Computed values

At the PBEsol level, the (010) surface of LaYFe2CGe2 [No. 8] (8.0 Å film) shows a work function Φ of 3.89 eV. According to MS-B86bl, the (001) surface of HfIn2 [No. 141] (13.4 Å film) has a work function Φ of 3.78 eV. According to HSE06, the (11-20) surface of MnFe2Co [P-6m2] (4.9 Å film) (remark: doubtful) has a work function Φ of 3.83 eV. At the N12-SX level, the (10-11) surface of Sr4Te3 [R-3m] (11.9 Å film) shows a work function Φ of 2.89 eV. According to PBEsol, the (101) surface of CaNi4Si2 [No. 140] (12.7 Å film) has a work function Φ of 3.89 eV. At the HSE06 level, the (10-10) surface of ZrCuAl [No. 189] (11.3 Å film) shows a work function Φ of 3.47 eV. At the LDA level, the (100) surface of PbSn4Se5 [C2/m] (18.3 Å film) (remark: doubtful: the cells may differ in a second way, such as a distortion that only some of them made, so their differences needn't come from the stated change) shows a work function Φ of 4.79 eV. According to r2SCAN+rVV10, the (100) surface of MnVSb2O8 [No. 65] (9.7 Å film) has a work function Φ of 5.85 eV. At the PBEsol level, the (001) surface of Bi5Se8 [F-43m] (11.9 Å film) shows a work function Φ of 5.29 eV. According to vdW-DF, the (010) surface of La6Te3SeS2 [No. 12] (6.4 Å film) has a work function Φ of 2.47 eV. At the HSE06 level, the (010) surface of Cr4N [Fdd2] (9.2 Å film) shows a work function Φ of 3.66 eV. According to r2SCAN+SOC, the (010) surface of CaAg2ZnF8 [No. 12] (10.3 Å film) has a work function Φ of 7.31 eV.